orthorhombic La2WO6 (space group P212121), (102) surface, against: GaAs by band alignment (HSE06, as a correction to r²SCAN) → HSE06 barrier min(Φe, Φh) for injection from GaAs at the most stable surface 1.62 eV
orthorhombic perovskite YGaO3, (010) surface, against: GaAs by band alignment (HSE06, as a correction to r²SCAN) → HSE06 barrier min(Φe, Φh) for injection from GaAs at the most stable surface 1.97 eV